Calculated properties

monoclinic (P21/c) Hf0.5Zr0.5O2 with Ge on 6.25% of the cation sites, clamped to the polar phase's (111) plane at -1% biaxial strain, in its own lowest orientation, one quasi-random Hf15Zr15Ge2O64 cell by r2SCAN+rVV10 (remark: the monoclinic phase is strongly distorted) -> effective coordination number (ECN) of Ge 5.5, mean interatomic distance from Ge to its bonded neighbors 1.911 Å, effective coordination number (ECN) of Hf 6.3, mean interatomic distance from Hf to its bonded neighbors 2.115 Å, effective coordination number (ECN) of Zr 6.2, mean interatomic distance from Zr to its bonded neighbors 2.118 Å